Calculated properties

According to DFT-r2SCAN, interstitial C in a stack of amorphous HfO2 between TiN(001) electrodes (in the electrode's outer plane at interface 1, 8.6×10¹³ per cm²) (remark: one site in one model) has a closest-neighbor bond length of the C atom, to N of 1.340 Å and a charge state of the C atom by Bader charge partitioning of -0.71 e.